DFT (PBE) run on SnGa₇ (space group R3) (remark: without LO-TO splitting) finished: highest zone-center phonon = 158 cm-1
PET-OMat-S+D3(BJ) (machine-learned potential) run on ZrGeSiN4 (space group Cm) (remark: without LO-TO splitting) finished: highest zone-center phonon = 963 cm-1